Computed values

## BiIn2AgSe2 (I-4m2)
PET-MAD-S 1.6 (machine-learned potential) results
minimum optical phonon frequency ω_min at the Γ point (imaginary modes negative): 26.84 cm^-1

## CdMgSeTe (R3m), biaxial ε_∥ = +2%, (10-10) plane
evGW0@PBEsol results
computed band-gap energy: 1.70 eV

## carbon diselenide (Pa-3), external pressure of 6 GPa
r²SCAN+rVV10 results
minimum optical phonon frequency ω_min at the Γ point (imaginary modes negative): 45.30 cm^-1

## filled skutterudite Fe4CaSb12
DFT-PBEsol results
spin polarization P close to the Fermi level: -43.50 %
maximum site-projected spin moment: 0.528 Bohr magnetons

## AlVO3 (P6_3/mmc)
PBEsol+DMFT results
max. long-lived d moment (PM state): 1.958 Bohr magnetons
largest instantaneous d-shell moment m_inst: 2.138 Bohr magnetons

## Al2Ga3P4Sb (Imm2)
DFT-r2SCAN results
cell volume per atom: 21.9 Å3/atom

## Cs2SiS3 (C2/m), ε = +3% along [100], all other strain components zero
DFT-r2SCAN results
remark: doubtful
directionally averaged hole effective mass (harmonic mean): 2.358 m_e

## PdBa2S (Fd-3m)
DFT-HSE06 results
calculated density: 5.036 g/cm^3
⟨d_NN⟩: 3.225 Å
a: 12.97 Å

## MnFe9CoPt (I4/mmm), I4/mmm order with 0% unlike pairs
BEEF-vdW results
remark: doubtful: it includes the strain energy of another functional's geometry
formation enthalpy: -0.01 eV atom⁻¹

## GaFe2U2 (P4/mbm)
DFT-HSE06 results
computed band-gap energy: 0.00 eV

## Ca7Sb3O2 (I4/mmm), lattice fixed to that of Ca7Bi3O2
HISS results
computed band-gap energy: 0.00 eV

## TaMnIrNi (Pmmm), on the lattice of VMnIrNi
DFT-HSE06 results
density of states within about 0.2 eV of the Fermi energy: 0.340 states/eV per atom
spin polarization P close to the Fermi level: -65.58 %
maximum site-projected spin moment: 3.156 Bohr magnetons